First-principles data

Within PBE, a sheet of GeSb2Se2Te2 (remark: doubtful) is found to have an E_vac − E_CBM of 3.99 eV.

Within PBE, GeBi2Se2Te2 (space group #119) is found to have a heat of formation of -0.11 eV per atom.

Within LDA, Al2SbBi (space group #115) is found to have a volume of 29.7 Å³ per atom.

Within LDA, TiMoN2 (space group #187) (remark: doubtful: it includes the strain energy of another functional's geometry) is found to have a heat of formation of -1.34 eV per atom.

Within r2SCAN+D3(BJ), AlGaNAs (space group R3m) is found to have a density of states within about 0.2 eV of the Fermi energy of 0.317 states/eV per atom and a Fermi velocity averaged over the Fermi surface of 6.739 10⁵ m/s.

Cu6Pt (space group #166) (under an applied pressure of 2.5 GPa) was studied in WC, where its volume equals 11.9 Å³ per atom.

4H-Cu was studied in PW91, where its density of states within about 0.2 eV of the Fermi energy equals 0.316 states/eV per atom.

Cu5Sn3 (space group P-6m2) was studied in PBE, where its heat of formation equals 0.13 eV per atom.

Within PBE, ordered W0.25Mo0.75Te2 (space group #25) ((010) in-plane biaxial strain of -0.8%) is found to have a calculated electronic band gap of 0.73 eV.

ordered MoS1.5Se0.5 (space group #164) was studied in LDA, where its electron effective mass m* equals 0.64 mₑ.

GePN3 (space group Amm2) was studied in LDA (remark: without LO-TO splitting), where its top zone-centre optical mode equals 1102 cm^-1.

CoKF3 (space group #123) was studied in PBEsol, where its net spin moment equals 0.00 Bohr magnetons per atom.

Within HSE06@PBE, SnSi2Se6 (space group #5) is found to have a calculated electronic band gap of 1.52 eV.

Mn2Ir4HgGe (space group R-3m) was studied in PBE, where its density of states within about 0.2 eV of the Fermi energy equals 0.598 states/eV per atom, its spin polarisation near the Fermi level equals 86.78 % and its highest spin moment of any atom equals 3.461 μ_B.

Ge4ScBi3Te10 (space group #6) (ε_biax = +1.5% in the (001) plane, all other strains zero) was studied in r2SCANh (remark: doubtful: the step to a band edge, which was taken from another method's bands, may not hold here), where its calculated lowest direct bandgap equals 1.097 eV.

Within PBE, Al6N5Sb (space group P3m1) is found to have a density of states within about 0.4 eV of the Fermi energy of 0.105 states/eV per atom.